Computed values

BaPbCr$_{2}$O$_{8}$ [I-4, #82] by PBEsol+U (remark: doubtful: it includes the strain energy of another functional's geometry) -> ΔE$_{mix}$ vs. I41/a BaCrO$_{4}$ and I41/a PbCrO$_{4}$ 6.828 meV per atom
Zr$_{2}$FeAl$_{3}$ [P6$_{3}$/mmc, #194] by HSE (remark: not the ground state) -> average DOS within approximately ±0.4 eV of the Fermi level 0.544 states/eV per atom, spin polarisation of the electronic states near the Fermi level 6.13 %, largest on-site spin moment 2.969 μ_B
Zr$_{6}$C$_{5}$O(010) [C2/m, #12], 9.9 Å thick by LDA (remark: doubtful: it includes the strain energy of another functional's geometry) -> surface formation energy 4.1 J/m^2
WMo$_{3}$Se$_{6}$Te$_{2}$ [P-6m2, #187], phosphorus atom occupying a tellurium lattice site, sublattice concentration 1/6 by rVV10 (remark: doubtful: the moment doesn't fit the electron count, so bands are partly filled on this k-mesh) -> cell spin magnetic moment 0.806 μ_B, largest on-site spin moment 0.118 μ_B